Computed values

Compound & System & Theory & Remark & Result \\
\hline
amorphous In-Ga oxide (In:Ga = 2:1) & O atom (bonded to 3 In and 1 Ga at 1.95 to 2.39 Å), defect-free, quenched sample 4 & HSE06 on r²SCAN geometries & such values missed their lab check; a learned potential made the glass & ¹⁷O QCC (C_Q) 3.14 MHz \\
amorphous form of Ga$_{2}$O$_{3}$ & O atom (bonded to 4 Ga; 3.52 Å from the defect) at an O vacancy holding one H (charge -1; as H on metal; the missing O was bonded to 3 Ga; nearest metals Ga at 1.7 Å, Ga at 1.7 Å, Ga at 2.0 Å, Ga at 3.3 Å and Ga at 3.3 Å) & HSE06 on r²SCAN geometries & such values missed their lab check; a learned potential made the glass; metals trap two of the electrons & ¹⁷O QCC (C_Q) 1.97 MHz \\
a-GaZnO (Ga:Zn = 5:1) & O atom (bonded to 4 Ga; 2.91 Å from the defect) at an O vacancy holding one H (charge +1; as H on metal; the missing O was bonded to 3 Ga; nearest metals Ga at 1.7 Å, Ga at 2.7 Å, Ga at 2.8 Å, Ga at 3.1 Å and Ga at 3.4 Å) & r²SCAN & such values missed their lab check; a learned potential made the glass & ¹⁷O QCC (C_Q) 3.06 MHz; asymmetry parameter of the nuclear quadrupole interaction 0.58 \\
amorphous In-Ga oxide (In:Ga = 1:2) & O atom (bonded to 2 In and 2 Ga; 3.16 Å from the defect) at an O vacancy holding one H (charge +1; as H on metal; the missing O was bonded to 3 Ga; nearest metals Ga at 1.6 Å, Ga at 2.8 Å, Ga at 2.9 Å, In at 3.1 Å and Ga at 3.5 Å) & LAK on r²SCAN geometries & such values missed their lab check; a learned potential made the glass; the sign means little, as η is near 1 & ¹⁷O QCC (C_Q) 1.68 MHz \\
a-In–Ga–Zn–O with cation ratio In:Ga:Zn = 3:1:1 & O atom (bonded to 3 In at 2.07 to 2.15 Å), defect-free, melt-quenched sample 6 & r²SCAN & such values missed their lab check; a learned potential made the glass & ¹⁷O QCC (C_Q) 5.43 MHz; asymmetry parameter of the nuclear quadrupole interaction 0.50 \\
a-In–Ga–Zn–O with cation ratio In:Ga:Zn = 1:3:6 & O atom (bonded to 1 Ga and 3 Zn; 3.49 Å from the defect) at interstitial H (charge -1; as a hydroxyl; nearest metals Ga at 2.5 Å, Zn at 2.5 Å, In at 3.0 Å, In at 3.0 Å and Ga at 3.0 Å) & HSE06 on r²SCAN geometries & such values missed their lab check; a learned potential made the glass; it may ionize in a larger cell; metals trap two of the electrons, and in HSE06 such forms are almost never as stable as charge +1 & ¹⁷O QCC (C_Q) -2.69 MHz \\
amorphous In-Zn oxide (In:Zn = 2:1) & O atom (bonded to 4 In; 3.87 Å from the defect) at an O vacancy (charge 0; the missing O was bonded to 3 In; nearest metals In at 1.7 Å, In at 2.3 Å, In at 2.5 Å, In at 3.0 Å and In at 3.2 Å) & HSE06 on r²SCAN geometries & such values missed their lab check; a learned potential made the glass; the structure isn't a minimum in HSE06 & ¹⁷O QCC (C_Q) 2.95 MHz \\
a-GaZnO (Ga:Zn = 2:1) & O atom (bonded to 3 Ga; 3.05 Å from the defect) at an O vacancy with one H 2.0 Å away (charge -1; as H on metal; the missing O was bonded to 2 Ga and 2 Zn; the metals nearest to the vacant site are Ga at 1.5 Å, Zn at 1.6 Å, Ga at 2.0 Å, Zn at 2.7 Å and Zn at 2.8 Å) & HSE06 on r²SCAN geometries & such values missed their lab check; a learned potential made the glass; metals trap two of the electrons & ¹⁷O QCC (C_Q) 6.04 MHz \\
amorphous Ga-Zn oxide (Ga:Zn = 1:1) & O atom (bonded to 1 Ga and 3 Zn; 3.20 Å from the defect) at an O vacancy holding one H (charge -1; as H on metal; the missing O was bonded to 2 Ga and 1 Zn; nearest metals Ga at 1.9 Å, Zn at 2.1 Å, Ga at 2.6 Å, Zn at 3.0 Å and Zn at 3.1 Å) & r²SCAN & such values missed their lab check; a learned potential made the glass; metals trap two of the electrons & ¹⁷O QCC (C_Q) -2.24 MHz; asymmetry parameter of the nuclear quadrupole interaction 0.65 \\
InGaZnO$_{4}$ quenched into the amorphous state at 3 K ps⁻¹ & O atom (bonded to 2 In, 1 Ga and 1 Zn; 3.78 Å from the defect) at an O vacancy (charge +2; the missing O was bonded to 2 In and 2 Zn; nearest metals Zn at 2.1 Å, In at 2.2 Å, In at 2.3 Å, Zn at 2.5 Å and Ga at 2.7 Å) & r²SCAN & such values missed their lab check; a learned potential made the glass; includes a lasting rearrangement of the glass & ¹⁷O QCC (C_Q) 2.14 MHz; asymmetry parameter of the nuclear quadrupole interaction 0.62 \\
a-In–Ga–Zn–O with cation ratio In:Ga:Zn = 4:1:1 & O atom (bonded to 3 In and 1 Zn at 2.01 to 2.20 Å), defect-free, melt-quenched sample 5 & r²SCAN & such values missed their lab check; a learned potential made the glass; the sign means little, as η is near 1 & ¹⁷O QCC (C_Q) -1.77 MHz; asymmetry parameter of the nuclear quadrupole interaction 0.98 \\
a-In–Ga–Zn–O with cation ratio In:Ga:Zn = 2:3:1 & O atom (bonded to 2 In and 1 Ga at 1.84 to 2.25 Å), defect-free, melt-quenched sample 6 & HSE06 on r²SCAN geometries & such values missed their lab check; a learned potential made the glass & ¹⁷O QCC (C_Q) 4.68 MHz \\
a-InZnO (In:Zn = 1:2) & O atom (bonded to 3 In and 1 Zn; to 2 In and 2 Zn without the defect; 3.05 Å from the defect) at an O vacancy holding one H (charge -1; as H on metal; the missing O was bonded to 4 Zn; nearest metals Zn at 1.6 Å, Zn at 1.6 Å, Zn at 1.8 Å, Zn at 2.1 Å and Zn at 3.3 Å) & HSE06 on r²SCAN geometries & such values missed their lab check; a learned potential made the glass; it may ionize in a larger cell; metals trap two of the electrons, and in HSE06 such forms are almost never as stable as charge +1; the sign means little, as η is near 1 & ¹⁷O QCC (C_Q) -1.14 MHz \\
amorphous In-Ga oxide (In:Ga = 1:5) & O atom (bonded to 2 In and 1 Ga at 1.81 to 2.11 Å), defect-free, quenched sample 6 & r²SCAN & such values missed their lab check; a learned potential made the glass & ¹⁷O QCC (C_Q) 5.23 MHz; asymmetry parameter of the nuclear quadrupole interaction 0.52 \\
a-GaZnO (Ga:Zn = 1:5) & O atom (bonded to 5 Zn; 3.15 Å from the defect) at an O vacancy with one H 2.1 Å away (charge -1; as H on metal; the missing O was bonded to 1 Ga and 2 Zn; the metals nearest to the vacant site are Ga at 1.4 Å, Zn at 1.7 Å, Zn at 1.7 Å, Zn at 2.9 Å and Ga at 3.2 Å) & LAK on r²SCAN geometries & such values missed their lab check; a learned potential made the glass; metals trap two of the electrons, and in HSE06 such forms are almost never as stable as charge +1 & ¹⁷O QCC (C_Q) -1.11 MHz \\
a-InZnO (In:Zn = 1:5) & O atom (of a hydroxyl; neighbours Zn at 2.01 Å (which has 4 O), Zn at 2.09 Å (4 O), In at 2.24 Å (5 O); H at 0.988 Å; 0.99 Å from the defect) at two interstitial H from a split H2 (charge 0; as one H on metal and a hydroxyl; the metals nearest to either H are Zn at 1.6 Å, Zn at 2.4 Å, Zn at 2.5 Å, In at 2.6 Å and In at 2.7 Å) & r²SCAN & such values missed their lab check; a learned potential made the glass; includes a lasting rearrangement of the glass & ¹⁷O QCC (C_Q) -4.35 MHz; asymmetry parameter of the nuclear quadrupole interaction 0.62 \\
a-In–Ga–Zn–O with cation ratio In:Ga:Zn = 5:1:6 & O atom (bonded to 3 In and 1 Zn; 3.54 Å from the defect) at interstitial H (charge +1; as a hydroxyl; nearest metals Zn at 2.4 Å, In at 2.5 Å, In at 2.6 Å, In at 2.7 Å and In at 3.0 Å) & LAK on r²SCAN geometries & such values missed their lab check; a learned potential made the glass; the structure isn't a minimum in HSE06 & ¹⁷O QCC (C_Q) 2.94 MHz \\
a-InZnO (In:Zn = 5:1) & O atom (of a hydroxyl; neighbours Zn at 2.01 Å (which has 4 O), In at 2.08 Å (5 O), Zn at 2.30 Å (5 O); H at 1.000 Å; 1.0 Å from the defect) at interstitial H (charge -1; as a hydroxyl; nearest metals Zn at 2.5 Å, Zn at 2.6 Å, In at 2.7 Å, In at 2.7 Å and In at 2.8 Å) & LAK on r²SCAN geometries & such values missed their lab check; a learned potential made the glass; it may ionize in a larger cell; metals trap two of the electrons, and in HSE06 such forms are almost never as stable as charge +1 & ¹⁷O QCC (C_Q) -4.57 MHz; asymmetry parameter of the nuclear quadrupole interaction 0.67 \\
a-In–Ga–Zn–O with cation ratio In:Ga:Zn = 1:4:1 & O atom (bonded to 2 In and 1 Ga at 1.85 to 2.17 Å), defect-free, melt-quenched sample 6 & HSE06 on r²SCAN geometries & such values missed their lab check; a learned potential made the glass & ¹⁷O QCC (C_Q) 5.29 MHz \\
a-GaZnO (Ga:Zn = 1:2) & O atom (neighbours Zn at 1.95 Å (which has 3 O), Zn at 1.96 Å (4 O), Zn at 1.98 Å (5 O), Zn at 1.99 Å (4 O); 2.65 Å from the defect) at an O vacancy (charge 0; the missing O was bonded to 1 Ga and 3 Zn; nearest metals Zn at 1.4 Å, Ga at 1.7 Å, Zn at 1.9 Å, Zn at 2.4 Å and Zn at 3.4 Å) & r²SCAN & such values missed their lab check; a learned potential made the glass & ¹⁷O QCC (C_Q) -2.52 MHz; asymmetry parameter of the nuclear quadrupole interaction 0.33 \\
amorphous In-Ga-Zn oxide (In:Ga:Zn = 2:1:3) & O atom (bonded to 1 Ga and 3 Zn; 3.76 Å from the defect) at interstitial H (charge -1; as a hydroxyl; nearest metals Zn at 2.4 Å, Ga at 2.4 Å, In at 2.6 Å, In at 2.8 Å and Zn at 3.0 Å) & LAK on r²SCAN geometries & such values missed their lab check; a learned potential made the glass; metals trap two of the electrons, and in HSE06 such forms are almost never as stable as charge +1 & ¹⁷O QCC (C_Q) 4.12 MHz \\
a-In–Ga–Zn–O with cation ratio In:Ga:Zn = 1:3:2 & O atom (neighbours Ga at 1.93 Å (which has 3 O), Ga at 1.97 Å (4 O), Zn at 2.10 Å (5 O), In at 2.27 Å (5 O); 2.87 Å from the defect) at an O vacancy (charge 0; the missing O was bonded to 2 Ga and 1 Zn; nearest metals Ga at 1.5 Å, Ga at 1.5 Å, Zn at 2.0 Å, Ga at 2.9 Å and Zn at 3.5 Å) & r²SCAN & such values missed their lab check; a learned potential made the glass & ¹⁷O QCC (C_Q) 2.47 MHz; asymmetry parameter of the nuclear quadrupole interaction 0.14 \\
a-InZnO (In:Zn = 1:1) & O atom (bonded to 2 In and 2 Zn; 2.49 Å from the defect) at an O vacancy with one H 3.4 Å away (charge -1; as H on metal; the missing O was bonded to 3 In and 1 Zn; the metals nearest to the vacant site are Zn at 1.6 Å, In at 1.9 Å, In at 1.9 Å, In at 2.8 Å and In at 3.4 Å) & LAK on r²SCAN geometries & such values missed their lab check; a learned potential made the glass; it may ionize in a larger cell; metals trap two of the electrons, and in HSE06 such forms are almost never as stable as charge +1 & ¹⁷O QCC (C_Q) 3.39 MHz \\
a-In–Ga–Zn–O with cation ratio In:Ga:Zn = 10:1:1 & O atom (neighbours Ga at 1.88 Å (which has 4 O), Zn at 1.97 Å (4 O), In at 2.22 Å (5 O), In at 2.33 Å (5 O); 2.85 Å from the defect) at interstitial H (charge -1; as H on metal; nearest metals In at 1.8 Å, Zn at 2.7 Å, In at 2.9 Å, In at 3.3 Å and Ga at 3.3 Å) & LAK on r²SCAN geometries & such values missed their lab check; a learned potential made the glass; the structure isn't a minimum in HSE06; usually not the lowest form at this charge & ¹⁷O QCC (C_Q) -2.56 MHz; asymmetry parameter of the nuclear quadrupole interaction 0.23 \\
amorphous In-Ga oxide (In:Ga = 3:1) & O atom (neighbours In at 2.03 Å (which has 4 O), In at 2.10 Å (6 O), In at 2.20 Å (5 O); 2.63 Å from the defect) at an O vacancy holding two H (charge 0; as two H on metals; the missing O was bonded to 3 In and 1 Ga; nearest metals Ga at 2.1 Å, In at 2.2 Å, In at 2.2 Å, In at 2.3 Å and In at 3.6 Å) & r²SCAN & such values missed their lab check; a learned potential made the glass & ¹⁷O QCC (C_Q) 5.60 MHz; asymmetry parameter of the nuclear quadrupole interaction 0.58 \\
a-In–Ga–Zn–O with cation ratio In:Ga:Zn = 2:1:2 & O atom (bonded to 2 In and 1 Zn; 2.63 Å from the defect) at an O vacancy holding one H (charge +1; as H on metal; the missing O was bonded to 3 In and 1 Zn; nearest metals In at 1.8 Å, Zn at 2.0 Å, In at 2.2 Å, Ga at 3.5 Å and Zn at 3.7 Å) & LAK on r²SCAN geometries & such values missed their lab check; a learned potential made the glass; includes a lasting rearrangement of the glass & ¹⁷O QCC (C_Q) 5.17 MHz \\
amorphous In2O3 & O atom (neighbours In at 2.12 Å (which has 4 O), In at 2.15 Å (6 O), In at 2.32 Å (6 O), In at 2.35 Å (6 O); 3.56 Å from the defect) at interstitial H (charge -1; as H on metal; nearest metals In at 2.0 Å, In at 2.1 Å, In at 2.4 Å, In at 2.8 Å and In at 3.3 Å) & HSE06 on r²SCAN geometries & such values missed their lab check; a learned potential made the glass; usually not the lowest form at this charge & ¹⁷O QCC (C_Q) 4.47 MHz; asymmetry parameter of the nuclear quadrupole interaction 0.62 \\
a-In–Ga–Zn–O with cation ratio In:Ga:Zn = 1:2:1 & O atom (bonded to 1 In and 2 Ga; 3.09 Å from the defect) at an O vacancy (charge 0; the missing O was bonded to 2 In and 1 Ga; nearest metals Zn at 1.5 Å, Ga at 1.8 Å, In at 2.2 Å, In at 2.4 Å and In at 3.7 Å) & LAK on r²SCAN geometries & such values missed their lab check; a learned potential made the glass & ¹⁷O QCC (C_Q) 5.45 MHz \\